{"compound": "amorphous InGaZnO4", "system": "O atom (bonded to 1 In and 2 Zn; to 1 In and 3 Zn without the defect; 3.70 Å from the defect) at an O vacancy (charge 0; the missing O was bonded to 1 Ga and 2 Zn; nearest metals Zn at 1.6 Å, Ga at 1.7 Å, Zn at 1.8 Å, Zn at 2.7 Å and Zn at 3.3 Å)", "method": "r²SCAN", "remark": "not checked against measurements; a learned potential made the glass; with the core hole its sign may differ", "O 1s BE shift (initial state only) vs. mean O BE of the defect-free film [eV]": 0.02, "initial-state contribution to the O 1s binding energy shift, referenced to the same atom with no defect present [eV]": -0.19}